Calculated properties

Ag7Cu3 (No. 166), V_Cu^0 (6-fold site), calculated in a cell of 40 atoms by SOGGA -> density of states within about 0.4 eV of the Fermi energy 0.285 states/eV per atom
IrTa4 (No. 87), (1 0 0)-oriented surface, 3.6 Å thick layer by BEEF-vdW -> calculated band gap 0.00 eV
MoSiV (No. 189), (10-10)-oriented surface, 17.2 Å thick layer by r2SCAN+SOC -> density of states within about 0.2 eV of the Fermi energy 0.608 states/eV per atom
AuCrTe2 (No. 166), (10-10)-oriented surface, 6.8 Å thick layer by HSE06 -> total magnetic moment per atom 0.82 μB per atom
IrMgP (No. 14), (0 1 0)-oriented surface, 5.2 Å thick layer by r²SCAN -> density of states within about 0.2 eV of the Fermi energy 0.500 states/eV per atom
BaO3 (Aea2) by HSE06 -> calculated band gap 4.31 eV
AlPd2SbZr2 (No. 122) by PBEsol -> elastic-constant Debye temperature TD 344.4 K
Li2RuZr3 (No. 123) by HSE06 -> density of states within about 0.4 eV of the Fermi energy 0.760 states/eV per atom
Al4Ga3P7 (No. 146), V_Ga^0, calculated in a cell of 28 atoms by r²SCAN -> total magnetic moment per cell 3 Bohr magnetons, maximum site-projected spin moment 0.387 Bohr magnetons
Cu2F6La (No. 12), (1 1 0)-oriented surface, 14.7 Å thick layer by WC -> WF 5.23 eV
C3NiZr4 (No. 194), P_C (site 1 of 2), substituted fraction x = 1/18 by HSE06 -> substitution energy E_sub 0.12 eV
matlockite-type BaFI by HSEsol -> calculated largest Eg near the Fermi energy 4.963 eV, calculated HOMO-LUMO energy gap ΔEHL 4.963 eV
Cs2F6KTi (No. 225) by PBEsol -> density of states within about 0.4 eV of the Fermi energy 0.420 states/eV per atom, spin polarization near the Fermi level 99.59 %, maximum site-projected spin moment 0.759 Bohr magnetons
ordered Ba0.5Sr1.5Ca2Bi2S (No. 38) by PBEsol -> mh* (harmonic average over directions) 0.348 m₀, Sr2Ca2Bi2S–Ba2Ca2Bi2S mixing energy (I4/mmm endmembers as reference) 1.962 meV atom⁻¹
Al4Ir2NiRu (No. 99), (1 1 0)-oriented surface, 10.5 Å thick layer by HSE06 -> calculated band gap 0.00 eV
GaLa2NiO6 (No. 12), V_O^0 (site 1 of 2), calculated in a cell of 40 atoms by HSE06 (remark: doubtful) -> total magnetic moment per cell 4 Bohr magnetons